evGW0@r2SCAN run on rhombohedral Ba2 La1 O6 Ta1 (R-3) (remark: doubtful: the cells may differ in a second way, such as a distortion that only some of them made, so their differences needn't come from the stated change) finished: computed bandgap energy = 5.5 eV
HSE06 run on tetragonal F7 K3 Mg2 (I4/mmm), -3% biaxial strain in the (001) plane, other dimensions held finished: computed bandgap energy = 9.5 eV
mBEEF run on tetragonal As4 Ba2 Mg1 Zn1 (I-4m2) finished: computed bandgap energy = 0.0 eV
PBEsol run on tetragonal Cu1 Ga1 Mg4 (I422), +0.8% biaxial strain in the (110) plane finished: computed bandgap energy = 0.0 eV
DD-r2SCANH run on monoclinic Al1 Cl4 Hg2 In1 (Cm) finished: computed bandgap energy = 1.8 eV
PBEsol run on monoclinic Al1 Ba4 In1 Sb2 Sn2 (Pm) finished: computed bandgap energy = 0.0 eV
WC run on tetragonal Pd8 S1 Se1 (P-4), +1.6% uniaxial strain along [100] finished: computed bandgap energy = 0.0 eV
rVV10 run on 1T-niobium(IV) telluride, -2.4% uniaxial strain along [11-20] finished: computed bandgap energy = 0.0 eV; vs measured: unstrained NbTe2 (C2/m): band gap = 0 eV (a metal, no gap)
MS2 run on tetragonal Hf2 Li1 O6 Ti1 (I4/m) finished: computed bandgap energy = 0.0 eV
PBEsol+DMFT run on orthorhombic Co3 Cu3 Sn2 (Pmmm) finished: computed bandgap energy = 0.0 eV
rev-vdW-DF2 run on tetragonal Pd5 Ti3 (P4/mmm) finished: computed bandgap energy = 0.0 eV
HSE06 run on monoclinic Cu1 Ga1 S1 Te1 (Cc), +2% biaxial strain in the (001) plane finished: computed bandgap energy = 1.6 eV
TM run on tetragonal Bi3 O2 Pb7 (I4/mmm) finished: computed bandgap energy = 0.0 eV
HSE06 run on rhombohedral Cr1 Fr1 S2 (R-3m), spins tetrahedral finished: computed bandgap energy = 2.2 eV
PBEsol run on tetragonal Fe1 Mo1 P2 Sr1 (I-4m2), spins 120° spiral finished: computed bandgap energy = 0.0 eV
r2SCAN run on rutile (titania) finished: computed bandgap energy = 2.2 eV; vs measured: band gap = 3.0 eV (rutile, bulk)
HSE06 run on tetragonal As1 Gd1 Hg1 O1 (P4/nmm) (remark: doubtful: differences from other cells or methods may come from unequal k-meshes, smearings or other settings) finished: computed bandgap energy = 1.1 eV
HSE06 run on hexagonal Ag1 Al2 Au1 O4 (P-6m2) finished: computed bandgap energy = 1.5 eV
HSE06 run on cubic PbVO₃ (Pm-3m) finished: computed bandgap energy = 0.0 eV
HSE06 run on orthorhombic Al1 Ga3 In2 Zn2 (Immm) finished: computed bandgap energy = 0.0 eV
HSEsol run on monoclinic C₆H₁₆ClIN₂Zn (C2/c) finished: computed bandgap energy = 5.8 eV
r2SCAN run on LiAuBi2Se4 (P2/m), on the lattice of LiAgBi2Se4 finished: computed bandgap energy = 0.0 eV
PBEsol run on rhombohedral Ag1 Pt1 Sr2 (R3m) finished: computed bandgap energy = 0.0 eV
B1WC run on monoclinic Ge4 Se1 Te3 (Cm), +1.8% shear strain between [010] and [001] finished: computed bandgap energy = 0.8 eV
CAM-B3LYP run on monoclinic Cd2 P1 Sb3 Sn2 (C2), -1.2% biaxial strain in the (001) plane (remark: doubtful: the gap is so narrow that the bands may be crossed or inverted) finished: computed bandgap energy = 0.0 eV
HSE06 run on Na2AuCoO4 (Pm), at 2 GPa finished: computed bandgap energy = 3.5 eV
HSE06+D3(BJ) run on trigonal Al1 Sn1 Te3 (P-31m) finished: computed bandgap energy = 1.0 eV
r2SCAN+rVV10 run on triclinic C₆H₅NO₂ (P-1) finished: computed bandgap energy = 3.6 eV
OFR2 run on hexagonal C2 Mo1 Nb1 (P-6) finished: computed bandgap energy = 0.0 eV
HSE06 run on orthorhombic Ga1 N1 V3 (Cmcm) finished: computed bandgap energy = 0.0 eV
WC run on Cd5HgS5Te (P3m1) finished: computed bandgap energy = 0.0 eV
LDA run on monoclinic Co2 Ni3 Pd1 (P2/m) finished: computed bandgap energy = 0.0 eV